Simulation summary

## orthorhombic perovskite zinc metagermanate, Ti-for-Ge substitution (Ti_Ge), 25% Ti substitution
r²SCAN+rVV10 results
calculated largest spacing between adjacent energy levels near the Fermi level: 3.100 eV
calculated energy gap between occupied and unoccupied states: 3.100 eV